Within PBE+D3(BJ), trigonal Ga2AlP2As (space group No. 156) is found to have a calculated band gap of 1.3 eV.

Within SevenNet-l3i5 (machine-learned potential), tetragonal Zn3SeTe2 (space group No. 119) (+2.4% axial strain along [001] at fixed cross-section) is found to have an energy relative to the unstrained cell of 2.993 meV/atom and a uniaxial stress, positive in tension of 1.437 GPa.

rhombohedral CdZnSn2O6 (space group No. 146) (+2.25% axial strain in the [0001] direction) was studied in PBEsol, where its volume equals 12 Å³ per atom.

rhombohedral Eu2SeTe (space group No. 166) was studied in SevenNet-l3i5 (machine-learned potential), where its lowest optical phonon at the zone centre (negative if imaginary) equals 62.29 cm⁻¹.

Within PBE+SOC, a two-dimensional crystal of SbNbC2 (+1.2% in-plane uniaxial strain perpendicular to the shortest lattice vector) (remark: doubtful) is found to have an electron affinity of 5.0 eV.

Within LDA, tetragonal Bi2Pd (-1.2% axial strain in the [110] direction) is found to have a lowest optical phonon at the zone centre (negative if imaginary) of 41.86 cm⁻¹.

zinc-blende GaBi (space group No. 216) (+1.6% axial strain in the [001] direction) was studied in PBEsol (remark: without LO-TO splitting), where its top optical phonon equals 179 cm⁻¹.

Within PBEsol, tetragonal Ba2HfNbO6 (space group No. 123) is found to have a volume of 14 Å³ per atom.